RuO(Me-amd)* decomposition to RuO* and Me-amd* on Ru(10-11), Me-amd: N,N'-dimethylacetamidinate
functional: rev-vdW-DF2
Ru-N distance in the transition state (breaking bond): 2.91 Å
magnitude of the transition state's imaginary frequency (rigid slab): 100 cm-1
net Bader charge on the adsorbate in the transition state: -0.94 e
zero-point correction to the forward barrier: 0.00 eV